orthorhombic Fe5Co6In (Immm, orthorhombic), under biaxial strain of +0.8% in the (001) plane | PBEsol+DMFT | maximum PM-phase persistent d-shell moment: 2.463 μ_B | instantaneous d-shell moment (maximum over sites): 2.702 μ_B
RuPtP (F-43m), -1% biaxial strain in the (110) plane | PET-OMAD-S (machine-learned potential) | average volume per atom: 14 Å^3/atom